Calculated properties

Q: What does DFT-PBEsol give for B3AlAsSb3 in R3m?
A: The lowest optical phonon frequency at Γ (imaginary shown as negative) is 45.40 cm⁻¹.